Computed values

hexagonal copper aluminum oxide (10-10) covered by tetragonal iron platinum (100)
functional: r2SCAN+rVV10
minimum atom–atom distance between film and substrate: 2.26 Å
dipole-induced potential shift at the interface: -0.28 eV

rock-salt magnesium oxide (100) covered by orthorhombic Ba2ZnAs2(010)
functional: r2SCAN+rVV10
work per unit area to separate the interface into two free surfaces: 0.49 J m-2
minimum atom–atom distance between film and substrate: 2.98 Å
dipole-induced potential shift at the interface: -0.08 eV

barium zirconate/lead metastannate interface, (001) orientation, at the in-plane lattice constant of BaSnO3
functional: a dielectric-dependent hybrid + spin-orbit coupling
remark: this method failed a lab check: barrier for electrons
conduction-band edge of the second layer above that of the first layer: -1.537 eV

hexagonal molybdenum disulfide (0001) with a 1T'-MoTe2(001) overlayer
functional: r2SCAN+rVV10 with HSE06 band edges
remark: this method failed a lab check: a barrier's change between two metals on one substrate
electron Schottky barrier: 0.58 eV
hole Schottky barrier: 0.87 eV
experiment: the interface of MoTe2 with MoS2: conduction band offset = 0.46 eV (in size, atomically thin van der Waals heterostructure, XPS and UV-Vis absorption), valence band offset = 0.9 eV (in size, atomically thin van der Waals heterostructure, XPS and UV-Vis absorption)

Pm-3m LaPd3(110) on I4/mmm La2O2Te(103)
functional: r2SCAN+rVV10
minimum atom–atom distance between film and substrate: 2.13 Å
dipole-induced potential shift at the interface: 1.20 eV

molybdenum ditelluride/MoSeTe vdW heterojunction
functional: r2SCAN+rVV10 with HSE06 band edges
conduction-band edge of the top layer above that of the bottom layer: -0.277 eV

I-42d ZnSnSb2(100) on I-42d CuAlTe2(001), fit 2
functional: r2SCAN+rVV10 with dielectric-dependent hybrid r2SCAN band edges
remark: not checked against measurements
valence-band edge of the film above that of the substrate: 0.38 eV
conduction-band edge of the film above that of the substrate: -1.54 eV

I-42d CdSnP2(110) on I-42d MgGeAs2(110)
functional: r2SCAN+rVV10 with HSE06 band edges
remark: not checked against measurements
valence-band edge of the film above that of the substrate: -0.02 eV
conduction-band edge of the film above that of the substrate: -0.34 eV